Task: estimate the PBEsol result for Mn3SiC (space group I4/mcm, no. 140) (remark: doubtful).
Answer: calculated density 6.700 g/cm^3, avg. NN distance rNN 1.984 Å, a-axis lattice constant 5.121 Å, unit cell dimension c 7.748 Å and average distance d_avg from Si to the 8 nearest atoms 2.440 Å

Task: estimate the PBEsol result for substitutional Sr on the Ti site (Sr_Ti) in half-Heusler PtTiGe (1 out of 8).
Answer: substitution energy E_sub 2.69 eV

Q: What does vdW-DF give for Mg5SSe4 (space group Immm, no. 71)?
A: The harmonic mean of the directional hole effective masses is 0.607 mₑ.

Task: estimate the PBEsol result for a ReLi5N4(010) slab (space group Pmmn, no. 59) (t_film = 10.0 Å).
Answer: avg. NN distance rNN 1.911 Å, separation of the film's two opposite outermost atomic planes 9.566 Å and shortest nearest-neighbor distance 1.807 Å

Task: estimate the HSE06 result for a LaSb2(010) slab (space group P21/c, no. 14) (t_film = 7.3 Å).
Answer: calculated band gap 0.00 eV
When bulk LaSb2 (Cmce) is measured, the band gap is 0 eV (a metal, no gap).

Task: estimate the LDA result for Ta4WMo (space group P4/mmm) (remark: doubtful: it includes the strain energy of another functional's geometry).
Answer: formation energy -0.09 eV/atom

Task: estimate the PBEsol result for a SnAu3In(100) slab (space group Pmmn, no. 59) (t_film = 5.5 Å) (remark: doubtful).
Answer: electronic density of states near the Fermi level (within about 0.2 eV) 0.450 states/eV per atom

Q: What does rev-vdW-DF2 give for GaAgP2Se4S2 (space group C2, no. 5)?
A: The formation energy is -0.25 eV/atom.